Compound & Symmetry & Functional & Result \\
\hline
La$_{2}$Ru$_{2}$Al$_{3}$ & #12 & r2SCAN meta-GGA & elastic constant C$_{44}$ 76.9 GPa; elastic constant C$_{55}$ 48.1 GPa; elastic constant C$_{66}$ 13.7 GPa; elastic constant C$_{15}$ 4.1 GPa; elastic constant C$_{25}$ 2.7 GPa; elastic constant C$_{35}$ 19.3 GPa \\
ScRhCu$_{2}$ & #123 & r2SCAN meta-GGA & elastic constant C$_{11}$ 216 GPa; elastic constant C$_{12}$ 124 GPa; elastic constant C$_{13}$ 116 GPa; elastic constant C$_{33}$ 212 GPa; elastic constant C$_{44}$ 92.0 GPa; elastic constant C$_{66}$ 52.0 GPa \\